Computed values

The reaction Ru(tmm)(CO)3 → Ru(tmm)(CO)2* + CO (Ru(tmm)(CO)3 = tricarbonyl(trimethylenemethane)ruthenium) at a full inhibitor layer of (dimethylamino)trimethylsilane (bound by SiMe3(NMe2) + H* → SiC3H9* + C2H7N; 2.8 per nm²) on amorphous SiO₂ with 4.1 OH/nm² (1.45 nm² cell, gas at 10 Pa) was studied in transition-state theory on rev-vdW-DF2//r²SCAN+rVV10 (remark: not checked against measurements; from a constrained structure, not a true saddle; one patch of a glass that a learned potential made; the final products' energy is unknown; the slab has a lower form; with estimated vibrations), where its log₁₀ of the net reaction rate per surface site (s⁻¹) at 150 °C, side reactions ignored equals -39.2, its log₁₀ of the net reaction rate per surface site (s⁻¹) at 250 °C, side reactions ignored equals -32.1 and its log₁₀ of the net reaction rate per surface site (s⁻¹) at 350 °C, side reactions ignored equals -27.2.